First-principles data

1. InGaZnO₄ quenched into the amorphous state at 270 K ps⁻¹, O atom (neighbours Ga at 1.85 Å (which has 4 O), Ga at 1.87 Å (3 O), Zn at 1.99 Å (4 O); 2.69 Å from the defect) at an O vacancy (charge +1; the missing O was bonded to 1 In, 1 Ga and 2 Zn; nearest metals Ga at 1.8 Å, In at 2.1 Å, Zn at 2.3 Å, Zn at 2.5 Å and In at 3.6 Å): LAK on r2SCAN geometries (remark: not checked against measurements; a learned potential made the glass; this form is never the stable one in HSE06) isotropic ¹⁷O hyperfine coupling -43.3 MHz, principal ¹⁷O hyperfine value (smallest in size) -35.0 MHz, principal ¹⁷O hyperfine value (middle in size) -35.4 MHz, principal ¹⁷O hyperfine value (largest in size) -59.6 MHz
2. Ga-Zn-O in the amorphous phase (Ga:Zn at. ratio 1:2), O atom (neighbours Ga at 1.85 Å (which has 4 O), Zn at 1.95 Å (4 O), Zn at 1.97 Å (4 O); 4.94 Å from the defect) at an O vacancy holding one H (charge 0; as H on metal; the missing O was bonded to 4 Zn; nearest metals Zn at 1.7 Å, Zn at 2.0 Å, Zn at 2.3 Å, Zn at 2.7 Å and Zn at 3.2 Å): HSE06 on r2SCAN geometries (remark: not checked against measurements; a learned potential made the glass; it may ionize in a larger cell; this form is never the stable one in HSE06) isotropic ¹⁷O hyperfine coupling -72.6 MHz, principal ¹⁷O hyperfine value (smallest in size) -63.5 MHz, principal ¹⁷O hyperfine value (middle in size) -63.9 MHz, principal ¹⁷O hyperfine value (largest in size) -90.4 MHz